- antifluorite K$_2$Te: PBEsol lowest optical phonon at the zone centre (negative if imaginary) 106.5 cm⁻¹
- Ta$_2$Si (I4/mcm): MACE-MPA-0 (machine-learned potential) energy of formation -0.57 eV per atom [observed: formation enthalpy -30 kcal/mol (298 K)]
- sphalerite ZnTe, +1.6% biaxial strain in the (001) plane: r2SCAN energy relative to the unstrained cell 3.005 meV/atom, mean in-plane stress, positive in tension 1.006 GPa
- L12 ScAl3 (Pm-3m), at 2.5 GPa: PET-MAD-S 1.6 (machine-learned potential) volume 16.7 Å³ per atom
- rocksalt PbS: PBEsol shear modulus (Hill average) 32.08 GPa, Young's modulus (Hill average) 81.54 GPa, elastic constant C11 144.6 GPa, elastic constant C12 16.74 GPa, elastic constant C44 19.44 GPa, highest zone-centre vibration of the computed cell 121.2 cm⁻¹ [observed: shear modulus 31.9 GPa (galena, 298 K, isotropic average), Young's modulus 70.2 GPa (300 K, from measured sound speeds, ultrasonic pulse-echo), C11 127 GPa (galena, single crystal, 298 K), C12 29.8 GPa (300 K), C44 24.8 GPa (300 K)]
- NbVMo (I4mm): PBE density of states within about 0.2 eV of the Fermi level 1.036 states/eV per atom, mean Fermi velocity 4.285 10⁵ m/s
- cuprite Cu$_2$O, +0.5% biaxial strain in the (001) plane: LDA energy relative to the unstrained cell 0.075 meV/atom, mean in-plane stress, positive in tension 0.215 GPa
- beta-SiC, -3% uniaxial strain along [001]: PBEsol (remark: doubtful: the result may have an error that comes from the set-up or the analysis) mean electron mass 0.30 electron masses [observed: unstrained SiC (3C, F-43m): electron mass 0.32 m_e (conductivity)]
- B2 ZrRu (Pm-3m), +3% biaxial strain in the (001) plane, other dimensions held: WC (remark: doubtful) mean Fermi velocity 5.469 10⁵ m/s
- NbCo$_2$Al (P4/mmm), on the lattice of NbRu2Al: PBEsol Drude plasma energy (along c) 3.419 eV, resistivity times mean free path, ρλ (mean over directions) 17.65 10⁻¹⁶ Ω m², resistivity times mean free path, ρλ (in the basal plane) 16.05 10⁻¹⁶ Ω m², resistivity times mean free path, ρλ (along c) 22.05 10⁻¹⁶ Ω m²
- TiMoC (I4$_1$md): PBEsol energy of formation -0.45 eV per atom
- Ti3CN (R3m): PBE (remark: doubtful: it includes the strain energy of another functional's geometry) energy of formation -1.13 eV per atom